crystal, space group, theory, computed least direct gap by G0W0 with spin-orbit coupling [eV], computed excess of the least direct gap over the band gap by G0W0 with spin-orbit coupling [eV]
Ag1 S2 Y1, "P3̄m1, No. 164", G0W0 from r²SCAN (with r²SCAN's spin-orbit coupling added), 2.71, 0.19
Bi1 F1 S1, "P4/nmm, No. 129", G0W0 from r²SCAN (with r²SCAN's spin-orbit coupling added), 2.23, 0.22
GeMoN4, R3m, G0W0 from r²SCAN (with r²SCAN's spin-orbit coupling added), 2.03, 0.19
As1 B2 P1, "P4̄m2, No. 115", G0W0 from r²SCAN (with r²SCAN's spin-orbit coupling added), 2.14, 0.18